Calculated properties

BaZnGa(010) surface (#62), 7.3 Å thick film by hybrid DFT (HSE06) → work function φ 2.79 eV
Ti3Pd4(001) surface (#139), 10.2 Å thick film by DFT (r2SCAN) → work function φ 3.44 eV